With DFT-PBE, we obtain for a neutral nitrogen vacancy defect in HfNbN2 (P3m1) (supercell size: 36 atoms, reference: pure elements) (remark: doubtful: it includes the strain energy of another functional's geometry) a formation energy E_f of 2.9 eV.
With DFT (LDA), we obtain for a neutral Ga-on-As antisite in InGaPAs (P3m1) (36-atom cell, from the pure elements) (remark: doubtful: it includes the strain energy of another functional's geometry) a formation energy E_f of 1.8 eV.
With DFT-PBEsol, we obtain for a neutral gadolinium interstitial in rhombohedral gadolinium oxyfluoride (supercell size: 24 atoms, reference: pure elements) a formation energy E_f of 5.2 eV.
With DFT-PBEsol, we obtain for a neutral copper vacancy defect in 2H-copper gallium oxide (P63/mmc) (supercell size: 32 atoms, reference: pure elements) a formation energy E_f of 1.1 eV.
With PET-OMat-S (machine-learned potential), we obtain for a neutral titanium vacancy defect in TiMoC2 (R-3m) (supercell size: 28 atoms, reference: pure elements) a formation energy E_f of 4.9 eV.
Calculations on a neutral arsenic vacancy defect (site 2 of 4) in ordered GaAs0.8Sb0.2 (Cm) (supercell size: 30 atoms, reference: pure elements) with DFT (LDA) (remark: doubtful: it includes the strain energy of another functional's geometry) yield a formation energy E_f of 3.2 eV.
With MACE-MPA-0 (machine-learned potential), we obtain for a neutral cadmium vacancy defect in ordered Mg0.5Cd0.25Zn0.25Te (P3m1) (supercell size: 32 atoms, reference: pure elements) a formation energy E_f of 1.7 eV.
Calculations on a neutral tellurium vacancy defect (site 1 of 6) in ordered Sb2Se1.5Te1.5 (Pm) (supercell size: 40 atoms, reference: pure elements) with r²SCAN+D3(BJ)-ATM (remark: doubtful: it includes the strain energy of another functional's geometry) yield a formation energy E_f of 1.2 eV.
Calculations on a neutral In interstitial in In3GaS6 (R3) (30-atom cell, from the pure elements) with DFT-r2SCAN (remark: doubtful: it includes the strain energy of another functional's geometry) yield a formation energy E_f of 2.0 eV.
With DFT-r2SCAN, we obtain for a neutral interstitial fluorine atom in Ba2TiPbO6 (P4mm) (supercell size: 30 atoms, reference: pure elements) a formation energy E_f of -0.4 eV.
Calculations on a neutral tellurium antisite on the cadmium site (next to 3 S and 1 Te) in Cd2ZnSTe2 (P3m1) (supercell size: 24 atoms, reference: pure elements) with PET-OMat-S+D3(BJ) (machine-learned potential) yield a formation energy E_f of 2.5 eV.
With DFT (LDA), we obtain for a neutral Se vacancy (site 1 of 3) in nevskite (BiSe) (P-3m1) (36-atom cell, Bi-rich) (remark: doubtful: it includes the strain energy of another functional's geometry) a formation energy E_f of 1.5 eV.
Calculations on a neutral P-on-As antisite in Ga2AsP (P-4m2) (32-atom cell, from the pure elements) with PET-OMat-S (machine-learned potential) yield a formation energy E_f of -0.2 eV.
With PBE+D3(BJ), we obtain for a neutral Ga vacancy (site 2 of 2) in Ag3Li3Ga2 (P-6m2) (24-atom cell, from the pure elements) (remark: doubtful: it includes the strain energy of another functional's geometry) a formation energy E_f of 1.2 eV.
With DFT-PBEsol, we obtain for a neutral copper vacancy defect in AgCuAl (P3m1) (supercell size: 27 atoms, reference: pure elements) a formation energy E_f of 0.9 eV.
Calculations on a neutral C vacancy (site 2 of 2) in Si5C4Ge (Cm) (30-atom cell, from the pure elements) with PBE+D3(BJ) (remark: doubtful: it includes the strain energy of another functional's geometry) yield a formation energy E_f of 3.4 eV.
Calculations on a neutral aluminum antisite on the carbon site in 211 MAX phase Nb2AlC (biaxial ε_∥ = -0.75%, (0001) plane in the ordered lattice's basis, cell size 32 atoms, μ_i at pure-element values) with DFT-PBE yield a formation energy E_f of 6.0 eV.
With DFT-r2SCAN, we obtain for a neutral sulfur vacancy defect (site 8 of 8) in HfSn3S8 (Cm) (supercell size: 24 atoms, reference: pure elements) (remark: doubtful: it includes the strain energy of another functional's geometry) a formation energy E_f of 1.9 eV.
Calculations on a neutral nitrogen vacancy defect (next to 4 Hf and 2 Zr) in ordered Hf0.75Zr0.25N (Pm-3m) (supercell size: 32 atoms, reference: pure elements) with SevenNet-l3i5 (machine-learned potential) yield a formation energy E_f of 2.9 eV.
Calculations on a neutral platinum vacancy defect in PtPdGe2 (Pmn21) (supercell size: 32 atoms, reference: pure elements) with DFT-r2SCAN (remark: doubtful: it includes the strain energy of another functional's geometry) yield a formation energy E_f of 1.8 eV.
With DFT-PBEsol, we obtain for a neutral O vacancy (next to 1 Se and 2 V) in VSeO4 (P21/c) (48-atom cell, from the pure elements) a formation energy E_f of 3.4 eV.
Calculations on a neutral titanium antisite on the aluminum site in TiRuIrAl (P4mm) (supercell size: 32 atoms, reference: pure elements) with PW91 (remark: doubtful: it includes the strain energy of another functional's geometry) yield a formation energy E_f of 0.7 eV.
With SCAN, we obtain for a neutral nitrogen antisite on the carbon site (site 2 of 2) in Nb2CN (Imma) (supercell size: 32 atoms, reference: pure elements) (remark: doubtful: it includes the strain energy of another functional's geometry) a formation energy E_f of -1.1 eV.
With DFT-PBE, we obtain for a neutral vanadium vacancy defect in Nb2VTiN4 (P-3m1) (supercell size: 32 atoms, reference: pure elements) (remark: doubtful: it includes the strain energy of another functional's geometry) a formation energy E_f of 2.4 eV.